compound & case & theory & Si–Si_LG distance (LG: leaving group) [Å] & imaginary frequency magnitude [cm⁻¹] \\
\hline
the second transition state in the aqueous cleavage of the Si-Si bond of SiF3-SiH2OH (a cluster model of silicon) by water & 3 further explicit waters, in pure water, associative path; at this point: Si-Si breaks & B3LYP-D4/C-PCM & 3.358 & 101 \\
TS2 for aqueous cleavage of the Si-Si bond of Si(SiH₃)F₂-SiH₃ (silicon cluster model) by HF₂⁻ & 1 further explicit water, etchant at 1 mol/L, associative path; at this point: Si-Si breaks & B3LYP-D4/C-PCM & 3.732 & 79 \\